Calculated properties

At the DFT-r2SCAN level, EuHg3 [P63/mmc] shows a total magnetic moment per atom of 1.79 Bohr magnetons per atom.
According to DFT-r2SCAN, tetragonal NaTe [I4/mcm, no. 140] has a total magnetic moment per atom of 0.00 Bohr magnetons per atom.
At the DFT-r2SCAN level, tetragonal Chinese purple [I4/m, no. 87] shows a total magnetic moment per atom of 0.00 Bohr magnetons per atom.
According to r2SCAN+rVV10, tetragonal Tl4ZrO4 [P4_2/m, no. 84] has a total magnetic moment per atom of 0.00 Bohr magnetons per atom.
At the DFT-r2SCAN level, La2ZnAl3 [R-3m] shows a total magnetic moment per atom of 0.00 Bohr magnetons per atom.
According to DFT-r2SCAN, tetragonal AgSiBS4 [I-4, no. 82] has a total magnetic moment per atom of 0.00 Bohr magnetons per atom.
According to DFT-PBE, trigonal Ni4O3F2 [P-3m1, no. 164] has a total magnetic moment per atom of 0.00 Bohr magnetons per atom.
According to r2SCAN+rVV10, rhombohedral KMn2Cd2As3 [R3m, no. 160] has a total magnetic moment per atom of 0.00 Bohr magnetons per atom.
At the r2SCAN+U level, orthorhombic CsCrVF6 [Imma, no. 74] shows a total magnetic moment per atom of 0.67 Bohr magnetons per atom.
At the vdW-DF-cx level, trigonal Bi2Ge2Te5 [P3m1, no. 156] shows a total magnetic moment per atom of 0.00 Bohr magnetons per atom.
According to DFT-PBE, hexagonal Gd6FeSb2 [P-62m, no. 189] has a total magnetic moment per atom of 4.91 Bohr magnetons per atom.
According to r2SCAN+U+rVV10, Cs2NiMnCl6 [P4/mmm] has a total magnetic moment per atom of 0.00 Bohr magnetons per atom.
According to HSEsol, AgBS2 [R3] has a total magnetic moment per atom of 0.00 Bohr magnetons per atom.
According to DFT-r2SCAN, jalpaite Ag3CuS2 has a total magnetic moment per atom of 0.00 Bohr magnetons per atom.
According to r2SCAN+rVV10, rhombohedral NaVO2 [R-3m, no. 166] has a total magnetic moment per atom of 0.00 Bohr magnetons per atom.
According to DFT-r2SCAN, orthorhombic BaSrScZr2N5 [Imm2, no. 44] has a total magnetic moment per atom of 0.00 Bohr magnetons per atom.
According to DFT-r2SCAN, orthorhombic Li2SrH4 [Cmmm, no. 65] has a total magnetic moment per atom of 0.00 Bohr magnetons per atom.
According to DFT-PBE, orthorhombic PdIrF7 [Imma, no. 74] has a total magnetic moment per atom of 0.00 Bohr magnetons per atom.
At the r2SCAN+U level, triclinic NiIrO3 [P-1, no. 2] shows a total magnetic moment per atom of 0.00 Bohr magnetons per atom.
At the r2SCAN+U level, rhombohedral rubidium niobate [R3m, no. 160] shows a total magnetic moment per atom of 0.00 Bohr magnetons per atom.
At the DFT-PBE level, tetragonal antimony(III) oxide fluoride [P-42_1m, no. 113] shows a total magnetic moment per atom of 0.00 Bohr magnetons per atom.
At the DFT-r2SCAN level, rhombohedral Li4PtCdGe2 [R3m, no. 160] shows a total magnetic moment per atom of 0.00 Bohr magnetons per atom.
At the DFT-r2SCAN level, Mg5CdPb3 [P3m1] shows a total magnetic moment per atom of 0.00 Bohr magnetons per atom.
At the DFT-PBE level, La4Ni3Zn5 [Pm] shows a total magnetic moment per atom of 0.00 Bohr magnetons per atom.